Simulation summary

cubic Y₂O₃, N–vacancy complex (N_O–V_Y), charge +2, C1 symmetry, atom: the defect's N, with 2 O and 2 Y as neighbours | r²SCAN | largest eigenvalue of the on-site force-constant matrix (all other atoms held fixed) 52.7 eV/Å² | self-force constant along the middle principal axis with the rest of the lattice frozen 49.6 eV/Å² | lowest eigenvalue of the single-atom Hessian (all other atoms frozen) 2.02 eV/Å²
c-BN, O–Si complex (O_N–Si_B), charge 0, Cs symmetry, atom: the defect's O, with 2 B and 1 Si as neighbours | r²SCAN | largest eigenvalue of the on-site force-constant matrix (all other atoms held fixed) 43.5 eV/Å² | self-force constant along the middle principal axis with the rest of the lattice frozen 40.5 eV/Å² | lowest eigenvalue of the single-atom Hessian (all other atoms frozen) 17.0 eV/Å²
rutile GeO₂, As–Si complex (As_Ge–Si_Ge), charge -1, C2v symmetry, atom: the defect's Si, with 6 O as neighbours | r²SCAN | largest eigenvalue of the on-site force-constant matrix (all other atoms held fixed) 36.4 eV/Å² | self-force constant along the middle principal axis with the rest of the lattice frozen 28.3 eV/Å² | lowest eigenvalue of the single-atom Hessian (all other atoms frozen) 13.6 eV/Å²
GaN, F–P complex (F_N–P_N), charge +2, Cs symmetry, atom: the defect's P, with 4 Ga as neighbours | r²SCAN | largest eigenvalue of the on-site force-constant matrix (all other atoms held fixed) 25.3 eV/Å² | self-force constant along the middle principal axis with the rest of the lattice frozen 19.4 eV/Å² | lowest eigenvalue of the single-atom Hessian (all other atoms frozen) 19.1 eV/Å²
ZnSe, Li–N complex (Li_Zn–N_Se), charge -1, C3v symmetry, atom: the defect's N, with 3 Zn as neighbours | r²SCAN (remark: the cell may be too small) | largest eigenvalue of the on-site force-constant matrix (all other atoms held fixed) 13.1 eV/Å² | self-force constant along the middle principal axis with the rest of the lattice frozen 13.1 eV/Å² | lowest eigenvalue of the single-atom Hessian (all other atoms frozen) 4.73 eV/Å²
AlN, Si–Y complex (Si_Al–Y_Al), charge 0, C1 symmetry, atom: the defect's Si, with 4 N as neighbours | r²SCAN | largest eigenvalue of the on-site force-constant matrix (all other atoms held fixed) 32.1 eV/Å² | self-force constant along the middle principal axis with the rest of the lattice frozen 26.5 eV/Å² | lowest eigenvalue of the single-atom Hessian (all other atoms frozen) 18.4 eV/Å²
diamond (C), Ge–N complex (Ge_C–N_C), charge -1, Cs symmetry, atom: the defect's N, with 2 C and 1 Ge as neighbours | r²SCAN | largest eigenvalue of the on-site force-constant matrix (all other atoms held fixed) 68.2 eV/Å² | self-force constant along the middle principal axis with the rest of the lattice frozen 61.3 eV/Å² | lowest eigenvalue of the single-atom Hessian (all other atoms frozen) 18.2 eV/Å²
β-Ga₂O₃ (C2/m), Li–Si complex (Li_Ga–Si_Ga), charge 0, at a 4-fold site of Ga, C1 symmetry, atom: the defect's Si, with 4 O as neighbours | r²SCAN | largest eigenvalue of the on-site force-constant matrix (all other atoms held fixed) 50.1 eV/Å² | self-force constant along the middle principal axis with the rest of the lattice frozen 38.8 eV/Å² | lowest eigenvalue of the single-atom Hessian (all other atoms frozen) 35.8 eV/Å²
HfZrO4 (Pc), N on O's site next to Y on Zr's site, polar orthorhombic phase, Hf and Zr in alternate (001) planes, charge +3, at a 3-fold site of O, C1 symmetry, atom: the defect's N, with 2 O, 2 Hf and 1 Y as neighbours | r²SCAN | largest eigenvalue of the on-site force-constant matrix (all other atoms held fixed) 41.9 eV/Å² | self-force constant along the middle principal axis with the rest of the lattice frozen 32.9 eV/Å² | lowest eigenvalue of the single-atom Hessian (all other atoms frozen) 9.83 eV/Å²
4H-SiC, B–F complex (B_C–Fᵢ), 4H polytype, charge +4, Cs symmetry, atom: the defect's F, with 2 Si as neighbours | r²SCAN | largest eigenvalue of the on-site force-constant matrix (all other atoms held fixed) 15.1 eV/Å² | self-force constant along the middle principal axis with the rest of the lattice frozen 5.15 eV/Å² | lowest eigenvalue of the single-atom Hessian (all other atoms frozen) 4.66 eV/Å²
HfO2 (Pca21), N on O's site next to Sc on Hf's site, charge 0, at a 3-fold site of O, C1 symmetry, atom: the defect's N, with 1 O, 3 Hf and 1 Sc as neighbours | r²SCAN | largest eigenvalue of the on-site force-constant matrix (all other atoms held fixed) 23.5 eV/Å² | self-force constant along the middle principal axis with the rest of the lattice frozen 16.6 eV/Å² | lowest eigenvalue of the single-atom Hessian (all other atoms frozen) 8.58 eV/Å²
theta-Al₂O₃, Ga–N complex (Ga_Al–N_O), charge -1, at a 4-fold site of O, Cs symmetry, atom: the defect's N, with 1 Ga and 3 Al as neighbours | r²SCAN | largest eigenvalue of the on-site force-constant matrix (all other atoms held fixed) 38.9 eV/Å² | self-force constant along the middle principal axis with the rest of the lattice frozen 22.9 eV/Å² | lowest eigenvalue of the single-atom Hessian (all other atoms frozen) 19.6 eV/Å²
wurtzite ZnO (P63mc), Cu on Zn's site next to N on O's site, charge -1, C3v symmetry, atom: the defect's N, with 1 Cu and 3 Zn as neighbours | r²SCAN | largest eigenvalue of the on-site force-constant matrix (all other atoms held fixed) 17.1 eV/Å² | self-force constant along the middle principal axis with the rest of the lattice frozen 17.0 eV/Å² | lowest eigenvalue of the single-atom Hessian (all other atoms frozen) 16.8 eV/Å²
Ge, C–Si complex (C_Ge–Si_Ge), at the measured lattice, charge 0, C3v symmetry, atom: the defect's Si, with 1 C and 3 Ge as neighbours | r²SCAN | largest eigenvalue of the on-site force-constant matrix (all other atoms held fixed) 12.5 eV/Å² | self-force constant along the middle principal axis with the rest of the lattice frozen 11.5 eV/Å² | lowest eigenvalue of the single-atom Hessian (all other atoms frozen) 11.5 eV/Å²
alpha-BeO, H–H complex (Hᵢ–Hᵢ), charge 0, C3v symmetry, atom: one of the defect's two H, with 1 H and 3 Be as neighbours | r²SCAN | largest eigenvalue of the on-site force-constant matrix (all other atoms held fixed) 44.7 eV/Å² | self-force constant along the middle principal axis with the rest of the lattice frozen 7.10 eV/Å² | lowest eigenvalue of the single-atom Hessian (all other atoms frozen) 7.08 eV/Å² | H − D isotopic difference in harmonic zero-point vibrational energy (ZPVE) 100 meV
m-ZrO₂, La–N complex (La_Zr–N_O), charge 0, at a 4-fold site of O, C1 symmetry, atom: the defect's N, with 1 O, 3 Zr and 1 La as neighbours | r²SCAN | largest eigenvalue of the on-site force-constant matrix (all other atoms held fixed) 23.4 eV/Å² | self-force constant along the middle principal axis with the rest of the lattice frozen 21.5 eV/Å² | lowest eigenvalue of the single-atom Hessian (all other atoms frozen) 9.86 eV/Å²
HfSiO₄ (I4₁/amd), Al–N complex (Al_Si–N_O), charge +3, C1 symmetry, atom: the defect's N, with 1 O as neighbours | r²SCAN | largest eigenvalue of the on-site force-constant matrix (all other atoms held fixed) 90.9 eV/Å² | self-force constant along the middle principal axis with the rest of the lattice frozen 3.77 eV/Å² | lowest eigenvalue of the single-atom Hessian (all other atoms frozen) 2.27 eV/Å²